Computed values

| Compound | Symmetry | Method | States at the Fermi level [per eV per atom] |
|---|---|---|---|
| Ba2Pt4InGa3 | P-4m2 | r²SCAN | 0.48 |
| ScNi2Ag | P4/mmm | r²SCAN | 0.28 |
| LaIn3Bi2 | C2/c | r²SCAN+rVV10 | 0.49 |
| A15 V3Al | - | r²SCAN | 0.90 |
| Ti6Fe7Al16 | Fm-3m | r²SCAN | 0.46 |
| MgSc2S3 | Pnma | r²SCAN | 0.36 |
| Sb2Se | P-3m1 | r²SCAN+rVV10 | 0.044 |
| Zr2PdPtAl2 | P-6m2 | r²SCAN | 0.57 |